First-principles data

| Crystal | Space group | Method | Cell volume per atom [Å³ per atom] |
|---|---|---|---|
| tetragonal LaRhP | I4$_1$md, #109 | BEEF-vdW | 21 |